Calculated properties

The (010) surface of In4AlP4Sb (Imm2) (8.4 Å film) was studied in HSE06, where its computed band gap equals 1.19 eV.
Within HSE06, BaAu3Si (I4mm) is found to have a density of states within about 0.4 eV of the Fermi level of 0.342 states/eV per atom.
Within vdW-DF-cx, a neutral Re-on-Se antisite (site 1 of 4) in NbW2ReSe8 (Imm2) (24-atom cell) is found to have a net spin moment of the cell of 3 μB and a largest spin moment on one atom of 2.142 μB.
Ni substituting for Cu in Cu2ZnSiSe4 (Pmn21) (1 in 8) was studied in r²SCAN, where its substitution energy equals 0.51 eV.
Cu-site Pd (Pd_Cu) in trigonal Cu2Al3 intermetallic (P-3m1) (on 1 of 12 sublattice sites) was studied in PBEsol, where its density of states within about 0.4 eV of the Fermi level equals 0.265 states/eV per atom.
Within SevenNet-0 (machine-learned potential), the (110) face of orthorhombic Ti2Pd3 intermetallic (Cmcm) (film 4.4 angstroms in thickness) is found to have a surface energy of 1.31 J/m².
Sb-site Ru (Ru_Sb) in famatinite (Cu3SbS4) (on 1 of 4 sublattice sites) was studied in r²SCAN, where its substitution energy equals -0.15 eV.
The (110) surface of TiMnFeCo (F-43m) (4.0 Å film) was studied in r²SCAN (remark: doubtful), where its net magnetic moment equals 1.53 μB per atom.
A neutral Hf monovacancy (V_Hf) in hexagonal Hf2CSb (P63/mmc) (32-atom supercell) was studied in rev-vdW-DF2, where its density of states within about 0.4 eV of the Fermi level equals 0.452 states/eV per atom.
Within r²SCAN, C substituting for N (site 3 of 4) in B7N4P3 (Imm2) (25% C) is found to have a lattice constant a of 2.806 Å, a lattice constant b of 2.858 Å, a lattice constant c of 28.91 Å, a mean distance from the doped site to its 4 nearest neighbours of 1.644 Å and a change in volume per atom of 0.948 %.
Within PBEsol, N-site As (As_N) (next to 4 Ga) in orthorhombic gallium aluminum nitride Ga4AlN5 (Imm2) (on 1 of 25 sublattice sites) is found to have a substitution energy of 3.10 eV.
the rhombohedral rubidium sodium mercury bromide RbNaHg2Br6(11-20) surface (R-3) (film 7.1 angstroms in thickness) was studied in HSE12s+SOC (remark: doubtful: the cells may differ in a second way, such as a distortion that only some of them made, so their differences needn't come from the stated change), where its ionization potential equals 7.48 eV.
Within PBEsol, the (110) surface of half-Heusler VRuSb (F-43m) (6.3 Å film) is found to have a work function of 4.45 eV.
Ag-site Zn (Zn_Ag) in tetragonal strontium silver silicide SrAgSi (I-4m2) (on 1 of 10 sublattice sites) was studied in PBEsol, where its substitution energy equals -0.16 eV.
A neutral Mo monovacancy (V_Mo) in rhombohedral W5Mo3 intermetallic (R32) (supercell of 32 atoms, under tungsten-rich conditions) was studied in r²SCAN, where its formation energy equals 4.07 eV.
Within DD-r2SCANH, C substituting for N (7-fold site) in Li4Sr3Si2N6 (C2/m) (1 in 18) is found to have a computed gap between filled and empty levels of 2.373 eV, a net spin moment of the cell of 1 μB and a largest spin moment on one atom of 0.445 μB.
Within LDA, the (100) surface of CaRhSi (P4/nmm) (14.3 Å film) is found to have a work function of 3.68 eV.
the monoclinic SrSeO3(100) surface (P21/m) (film 8.4 angstroms in thickness) was studied in PBEsol, where its ionization potential equals 5.34 eV.
A film, in (001) orientation, of Ti2Co intermetallic (approximately 10 Å thick, {100} in cubic notation, with niobium replacing the outermost titanium) was studied in r²SCAN, where its density of states within about 0.2 eV of the Fermi level equals 1.075 states/eV per atom, its spin polarisation near the Fermi level equals 5.27 % and its largest spin moment on one atom equals 1.525 μB.
A two-dimensional structure of trigonal magnesium cobalt bromide Mg2CoBr6 (P-31m) (N = 2 layers) was studied in BEEF-vdW, where its electron affinity equals 5.99 eV.
Within r2SCAN+SOC, Si-site Sb (Sb_Si) (site 2 of 2) in trigonal W2TiSi2C5 (P3m1) (on 1 of 8 sublattice sites) is found to have a density of states within about 0.4 eV of the Fermi level of 0.357 states/eV per atom.
Ta3Mo3C5N (P2) was studied in r²SCAN, where its density of states within about 0.4 eV of the Fermi level equals 0.476 states/eV per atom, its shear modulus (Hill average) equals 205.8 GPa, its Young's modulus (Hill average) equals 513.3 GPa, its energy of mixing from TaMoN2 and TaMoC2 in the Pmm2 structure equals -47.9 meV/atom, its Poisson's ratio (Hill average) equals 0.247 and its longitudinal speed of sound in a polycrystal equals 7.268 km/s.
The (110) surface of TiIr8 (I4/mmm) (5.7 Å film) was studied in r²SCAN, where its work function equals 5.14 eV.
A neutral Ru monovacancy (V_Ru) (site 1 of 2) in orthorhombic calcium ruthenium oxide Ca2Ru2O7 (Imma) (44-atom cell, chemical potentials of the pure elements) was studied in HSE06 (remark: doubtful: it includes the strain energy of another functional's geometry), where its formation energy equals 10.32 eV.
Within HSE06, a neutral As monovacancy (V_As) in orthorhombic InAlAsSb (Pmn21) (32-atom supercell) is found to have a computed widest gap near the Fermi level of 0.379 eV and a computed gap between filled and empty levels of 0.000 eV.
the tetragonal silver cadmium aluminum sulfide AgCd2AlS4(100) surface (I-42m) (film 11.5 angstroms in thickness) was studied in r²SCAN, where its surface energy equals 0.70 J/m².
Within HSE06, As-site Zn (Zn_As) (next to 4 Y and 2 Zr) in orthorhombic yttrium zirconium arsenide Y3ZrAs4 (Cmmm) (on 1 of 16 sublattice sites) (remark: doubtful: the average over energy may be far from the value at the Fermi level itself, and can even change the other way) is found to have a density of states within about 0.4 eV of the Fermi level of 0.219 states/eV per atom.
tetragonal Ba4AgIn intermetallic (P4/mmm) was studied in PET-OMat-S (machine-learned potential), where its volume equals 46.3 Å³ per atom.
Within HSE06, the (110) surface of Ni5Ge (Cmme) (8.1 Å film) (remark: doubtful) is found to have a work function of 4.52 eV.
Within r²SCAN, a neutral Zn monovacancy (V_Zn) in tetragonal rhodium zinc germanide Rh4ZnGe2 (P4/mmm) (28-atom cell, chemical potentials of the pure elements) is found to have a formation energy of 1.24 eV.
S-site Br (Br_S) in monoclinic Cu2ZnSiS2Te2 (C2) (on 1 of 8 sublattice sites) was studied in HSE06, where its computed widest gap near the Fermi level equals 0.783 eV and its computed gap between filled and empty levels equals 0.000 eV.
rhombohedral Mo3Se3I (R-3) was studied in PBEsol, where its density of states within about 0.4 eV of the Fermi level equals 0.589 states/eV per atom.